Calculations on InNi₉Sn₂ in P6̄m2 with PET-OMat-S (machine-learned potential) yield a Hill shear modulus of 21.29 GPa, a modulus of elasticity (Hill average) of 60.32 GPa, an elastic tensor component C11 of 117.8 GPa, an elastic tensor component C12 of 110.0 GPa, an elastic tensor component C13 of 127.6 GPa and an elastic tensor component C33 of 207.3 GPa.

With PET-OMat-S (machine-learned potential), we obtain for Cd3HgS3Se in Amm2 a Hill shear modulus of 16.12 GPa, a modulus of elasticity (Hill average) of 43.62 GPa, a ν_VRH of 0.353, a polycrystalline longitudinal sound velocity of 3.618 km/s, a transverse elastic wave velocity in the polycrystal of 1.723 km/s and a Debye temperature from elastic constants of 191.7 K.

With SevenNet-0 (machine-learned potential), we obtain for AsBeCaH in P3m1 (lattice parameters set to CaBePH values) a Hill shear modulus of 39.50 GPa, a modulus of elasticity (Hill average) of 101.4 GPa, an elastic tensor component C11 of 144.8 GPa, an elastic tensor component C12 of 55.79 GPa, an elastic tensor component C13 of 47.68 GPa and an elastic tensor component C33 of 115.5 GPa.

With PET-OMAD-S (machine-learned potential), we obtain for AlBaGa₂Zn in Imm2 a Hill shear modulus of 33.77 GPa, a modulus of elasticity (Hill average) of 82.92 GPa, a ν_VRH of 0.228, a polycrystalline longitudinal sound velocity of 4.092 km/s, a transverse elastic wave velocity in the polycrystal of 2.429 km/s and a Debye temperature from elastic constants of 288.4 K.

With PET-MAD-S 1.6 (machine-learned potential), we obtain for C₃Ge₂Sn₅ in P3m1 a Hill shear modulus of 41.93 GPa, a modulus of elasticity (Hill average) of 107.3 GPa, an elastic tensor component C11 of 131.9 GPa, an elastic tensor component C12 of 47.48 GPa, an elastic tensor component C13 of 49.56 GPa and an elastic tensor component C33 of 179.2 GPa.

With PET-MAD-S 1.6 (machine-learned potential), we obtain for GaIn₇P₅Sb₃ in R3m a Hill shear modulus of 26.66 GPa, a modulus of elasticity (Hill average) of 68.99 GPa, an elastic tensor component C11 of 95.21 GPa, an elastic tensor component C12 of 37.50 GPa, an elastic tensor component C13 of 32.06 GPa and an elastic tensor component C33 of 109.3 GPa.

With DFT (PBEsol), we obtain for CaS₄Sr in C2/m a Hill shear modulus of 11.88 GPa, a modulus of elasticity (Hill average) of 32.85 GPa, a ν_VRH of 0.383, a polycrystalline longitudinal sound velocity of 4.619 km/s and a transverse elastic wave velocity in the polycrystal of 2.011 km/s.

With PET-OMAD-S (machine-learned potential), we obtain for As₄Ga₃In₃Sb₂ in P3m1 a Hill shear modulus of 18.27 GPa, a modulus of elasticity (Hill average) of 48.90 GPa, an elastic tensor component C11 of 79.19 GPa, an elastic tensor component C12 of 33.19 GPa, an elastic tensor component C13 of 32.11 GPa and an elastic tensor component C33 of 103.4 GPa.